Simulation summary

According to DFT (r2SCAN), CuGaSnSe4 (I-4) has a net magnetic moment of 0.00 μB per atom.

At the DFT (r2SCAN) level, FeB-type ZrGe shows a net magnetic moment of 0.00 μB per atom.

At the DFT-PBEsol level, Ti2PbC MAX phase shows a net magnetic moment of 0.00 μB per atom.

At the r²SCAN+U+rVV10 level, Cu4Mo5O17 (P-1) shows a net magnetic moment of 0.00 μB per atom.